Within hybrid DFT (HSE06), NiRuGe2Si2 (R-3m) is found to have a density of states within about 0.2 eV of the Fermi level of 0.294 states/eV per atom.
Within TM, Ni3IrSi2 (P-6m2) is found to have a density of states within about 0.2 eV of the Fermi level of 0.571 states/eV per atom.
NbTa7 (P4/mmm) was studied in DFT (PBEsol), where its density of states within about 0.2 eV of the Fermi level equals 1.375 states/eV per atom.
Au2Pt3Ti (Cmmm) was studied in HISS, where its density of states within about 0.2 eV of the Fermi level equals 0.331 states/eV per atom.
NiOsSc2 (P4/mmm) was studied in PBEsol+SOC (remark: doubtful), where its density of states within about 0.2 eV of the Fermi level equals 0.384 states/eV per atom.
Within AM05, RbMoBr6 (R-3m) is found to have a density of states within about 0.2 eV of the Fermi level of 0.696 states/eV per atom, a spin polarisation near the Fermi level of 98.72 % and a largest spin moment on one atom of 0.837 μB.
Within DFT (PBEsol), Dy3Zn3Si2Ge (P-62m) is found to have a density of states within about 0.2 eV of the Fermi level of 2.656 states/eV per atom, a spin polarisation near the Fermi level of -82.25 % and a largest spin moment on one atom of 4.643 μB.
NiCo (Pmma) (20 GPa) was studied in PBEsol+SOC, where its density of states within about 0.2 eV of the Fermi level equals 1.010 states/eV per atom, its largest spin moment on one atom equals 1.621 μB and its largest orbital moment on one atom, in size equals 0.064 μB. When NiCo (Fm-3m) at ambient pressure is measured, the ordered moment is 1.8 μB (for Co, neutron diffraction).
Within DFT (LDA), Pd2B (P63/mmc) is found to have a density of states within about 0.2 eV of the Fermi level of 0.521 states/eV per atom.
Within DFT (LDA), AgPd4Ca2Sb3 (P-4m2) (remark: doubtful) is found to have a density of states within about 0.2 eV of the Fermi level of 0.435 states/eV per atom.
HfGdN2 (R-3m) was studied in DFT (PBEsol), where its density of states within about 0.2 eV of the Fermi level equals 0.258 states/eV per atom, its mean Fermi velocity equals 7.272 10⁵ m/s, its spin polarisation near the Fermi level equals -14.76 % and its largest spin moment on one atom equals 6.730 μB.
tetragonal CrB (I41/amd) was studied in DFT (r2SCAN), where its density of states within about 0.2 eV of the Fermi level equals 0.497 states/eV per atom.
PtCu (P213) was studied in hybrid DFT (HSE06), where its density of states within about 0.2 eV of the Fermi level equals 0.393 states/eV per atom.
Fe8PtNi (P3m1) was studied in DFT (r2SCAN), where its density of states within about 0.2 eV of the Fermi level equals 1.041 states/eV per atom, its spin polarisation near the Fermi level equals -73.15 % and its largest spin moment on one atom equals 2.960 μB.
Within SG4, La5BiSe4 (I4/m) is found to have a density of states within about 0.2 eV of the Fermi level of 0.538 states/eV per atom.
Within OFR2, ordered Al0.5Ga0.5 (R-3m) ((0001) plane strained biaxially by -1.5%) is found to have a density of states within about 0.2 eV of the Fermi level of 0.390 states/eV per atom and a mean Fermi velocity of 13.99 10⁵ m/s.
Co5Zr (F-43m) was studied in DFT (r2SCAN), where its density of states within about 0.2 eV of the Fermi level equals 1.108 states/eV per atom, its spin polarisation near the Fermi level equals -62.45 %, its shear modulus (Hill average) equals 61.28 GPa, its Young's modulus (Hill average) equals 164.8 GPa, its elastic constant C11 equals 221.0 GPa and its elastic constant C12 equals 154.4 GPa.
NbSrF6 (Fm-3m) (uniaxial strain ε = -2.4% along [110]) was studied in DFT (LDA), where its density of states within about 0.2 eV of the Fermi level equals 1.639 states/eV per atom, its energy relative to the unstrained cell equals 0.609 meV/atom and its uniaxial stress, positive in tension equals -0.414 GPa.
Within BLYP, Co2Ni3Ru (P3m1) is found to have a density of states within about 0.2 eV of the Fermi level of 1.426 states/eV per atom, a spin polarisation near the Fermi level of -47.17 % and a largest spin moment on one atom of 1.740 μB.
Within hybrid DFT (HSE06), ordered Nb2In0.5Ga0.5C (P-6m2) ((0001) plane strained biaxially by -2.4%) is found to have a density of states within about 0.2 eV of the Fermi level of 0.330 states/eV per atom.
FeCo3Zn4 (P4/mmm) was studied in OFR2, where its density of states within about 0.2 eV of the Fermi level equals 0.564 states/eV per atom, its spin polarisation near the Fermi level equals -51.16 % and its largest spin moment on one atom equals 2.475 μB.
Within rSCAN, BiPbAu (P3m1) ((0001) plane strained biaxially by +2%) is found to have a density of states within about 0.2 eV of the Fermi level of 0.376 states/eV per atom, a mean Fermi velocity of 8.009 10⁵ m/s and a mean in-plane stress, positive in tension of 0.588 GPa.
Within DFT (r2SCAN), AlLa2O2 (I4/mmm) is found to have a density of states within about 0.2 eV of the Fermi level of 1.016 states/eV per atom.
Within DFT (LDA), PdAu8 (I4/mmm) is found to have a density of states within about 0.2 eV of the Fermi level of 0.298 states/eV per atom.
Pt2Nb (Fd-3m) was studied in HSE12, where its density of states within about 0.2 eV of the Fermi level equals 0.985 states/eV per atom, its shear modulus (Hill average) equals 106.8 GPa, its Young's modulus (Hill average) equals 283.6 GPa, its elastic constant C11 equals 377.4 GPa, its elastic constant C12 equals 222.1 GPa and its elastic constant C44 equals 132.2 GPa.
Within optB86b-vdW, Mn2BaSi2 (I4/mmm) is found to have a density of states within about 0.2 eV of the Fermi level of 0.803 states/eV per atom and a largest spin moment on one atom of 2.482 μB.
NiCoFe8 (P3m1) was studied in DFT (r2SCAN), where its density of states within about 0.2 eV of the Fermi level equals 1.009 states/eV per atom, its spin polarisation near the Fermi level equals -74.19 % and its largest spin moment on one atom equals 2.838 μB.
Y3Co2Sn3 (C2/m) (-2.25% biaxial strain in the (001) plane, other dimensions held) was studied in DFT (PBEsol), where its density of states within about 0.2 eV of the Fermi level equals 0.663 states/eV per atom, its energy relative to the unstrained cell equals 15.70 meV/atom and its mean in-plane stress, positive in tension equals -5.367 GPa.
Ni4Co (I4/m) ([110], [001] shear strain component = +4.5%) was studied in HISS, where its density of states within about 0.2 eV of the Fermi level equals 0.251 states/eV per atom, its spin polarisation near the Fermi level equals -21.58 % and its largest spin moment on one atom equals 2.232 μB.
Within r2SCAN+SOC, Ti4NbN4 (I4/m) is found to have a density of states within about 0.2 eV of the Fermi level of 0.443 states/eV per atom.
Within DFT (r2SCAN), Fe3Zn2Ge (R-3m) (magnetic configuration: parallel) is found to have a density of states within about 0.2 eV of the Fermi level of 0.745 states/eV per atom, a spin polarisation near the Fermi level of -44.29 % and a largest spin moment on one atom of 2.430 μB.
Mn6BSi2 (P-62m) (no spin) was studied in DFT (LDA), where its density of states within about 0.2 eV of the Fermi level equals 1.703 states/eV per atom.